Computed values

C10H18Cl4CoN2O2 (P-1) was studied in r2SCAN+rVV10, where its magnetization M equals 0.1 Bohr magnetons per atom.

Mn2SnF6 (P-31m) was studied in HSE06, where its size of the largest magnetic moment inside any manganese atomic sphere equals 4.28 μ_B.